DFT results

DFT-r2SCAN run on non-crystalline Ga-Zn oxide of metal composition Ga:Zn = 1:5, Zn atom (bonded to 4 O; 3.60 Å from the defect) at an O vacancy (charge 0; the missing O was bonded to 1 Ga and 3 Zn; nearest metals Zn at 1.5 Å, Zn at 1.6 Å, Zn at 1.6 Å, Ga at 2.6 Å and Zn at 3.2 Å) (remark: such values missed their lab check; a learned potential made the glass) finished: ⁶⁷Zn quadrupolar coupling constant C_Q = -15.5 MHz, electric-field-gradient (EFG) asymmetry η = 0.59